First-principles data

## Zn+W co-substituted ZrO2 with the tetragonal P42/nmc structure (cation-site fractions: 3.12% Zn, 3.12% W), zero external stress, random alloy modelled by one Zr30ZnWO64 SQS
r2SCAN+rVV10 results
average bond length of W: 1.880 angstrom